The (110) surface of Ti3NbFe2 in P4/mmm (4.1 Å film) was studied in LDA, where its calculated E_g equals 0.00 eV. Within HSE06, the (001) surface plane of monoclinic Pd5S2 in No. 15 (13.4 Å thick) is found to have a calculated E_g of 0.00 eV.